Calculated properties

DFT (r2SCAN) gives a defect pair of interstitial H and Zr replacing Si in α-quartz silicon dioxide (charge -1, atom: O with 1 Si at 1.63 Å and 1 Zr at 2.00 Å, 2.0 Å from the defect) a QTAIM atomic charge of O in the ground state of -1.44 e and a Δq_Bader(O) relative to the pristine bulk of 0.18 e.

r²SCAN+rVV10 predicts that (dimethylamino)trimethylsilane adsorbed on a-HfO2 slab with 6.7 surface OH per nm² (1.19 nm² cell) (remark: not checked against measurements; one patch of a glass that a learned potential made) has a molecular adsorption energy (negative if bound) of -1.17 eV.